Calculated properties

γ-tristrontium tungstate was studied in DD-r2SCANH with spin-orbit coupling, where its theoretical band gap equals 5.68 eV.

AlSiTe₃ (P3̄1m) was studied in a search for surface states (r2SCAN), where its theoretical part of the gap that surface states fill equals 0.01 eV, its theoretical reach of filled surface states into the gap equals 0.01 eV and its theoretical reach of empty surface states into the gap equals 0.00 eV.

Within r2SCAN, La₄SrSi₃O₁₃ (P3̄) (spin polarisation off) is found to have a formation energy of -3.57 eV/atom.

Cu₇Pd (Cmmm) was studied in r2SCAN, where its formation energy equals -0.05 eV/atom.

Within PBEsol, ZrNiGa (P-62m) is found to have a bulk modulus of 157 GPa.

Within HSE06, Ag2CdSiTeSe3 (Cm) is found to have a formation energy of -0.41 eV/atom.

Within r2SCAN+rVV10, the (112) face of BeHgSe₂ (P4̄m2) is found to have a surface energy of 0.39 J/m2.

CoSi3P3 (P21) was studied in DD-r2SCANH, where its excess of the least direct gap over the band gap by DD-r2SCANH equals 0.15 eV.

Within r2SCAN, chalcopyrite silver indium diselenide is found to have a magnetic moment of 0.00 μB/atom.

The (213̄0) face of NiHf₆Sb₂ (P6̄2m) (spin polarisation off) was studied in r2SCAN, where its surface energy equals 1.83 J/m2.

Within r2SCAN+rVV10, GaNbRh₂ (I4/mmm) is found to have a density of 10.49 g/cm³, an energy above competing phases of -32 meV/atom, a cohesive energy of 6.05 eV/atom and a states at Fermi level of 0.34 per eV per atom.

The (001) surface of TaNbO4 (C2/m) was studied in r2SCAN, where its surface energy equals 0.94 J/m2.

In₂NiO₄ (Imma) was studied in HSE06, where its theoretical band gap equals 1.99 eV.

The (101̄0) face of SnTlTe₂ (P3̄m1) was studied in r2SCAN+rVV10, where its work function equals 4.90 eV.

Within HSE06, Ti₇ReC₁₆O₄₈ (P1̄) is found to have a theoretical band gap of 1.82 eV.

The (101̄0) face of wurtzite magnesium sulphide (P6₃mc) was studied in r2SCAN+rVV10 (remark: about 0.3 eV less on a face of like energy), where its semilocal electron affinity equals 2.60 eV and its semilocal ionisation energy equals 6.86 eV.

The (210) face of TiTe₄ (P4/mcc) was studied in r2SCAN, where its work function equals 4.52 eV.

V_O⁰ in bismuth orthosilicate (I4̄3d) was studied in r2SCAN, where its change of the net moment by a vacancy equals 0.00 μB.

Within r2SCAN+U, the (001) face of WCrBa₂O₆ (I4/mmm) is found to have an adsorption energy of H2O on a metal or metalloid ion of -0.95 eV, an adsorption energy of CO on a metal or metalloid ion of -0.32 eV and an adsorption energy of CO on a metal or metalloid ion less that of H2O of 0.62 eV.

Hf4Zr3B2C4N2 (C2/m) (no spin) was studied in r2SCAN, where its formation energy equals -0.68 eV/atom.

pyroxene MnCaGe₂O₆ was studied in r2SCAN+U+rVV10, where its magnetic moment equals 0.00 μB/atom.

Sc₃Pa (P6₃/mmc) (spin polarisation off) was studied in r2SCAN, where its volume equals 24.7 Å³/atom.

The (010) face of Lu₇Y₈RuO₃₂ (Cm) was studied in r2SCAN, where its surface energy equals 1.39 J/m2.

Within r2SCAN+rVV10, CdSb₂O₆ (P3̄1m) is found to have a volume of 12.7 Å³/atom.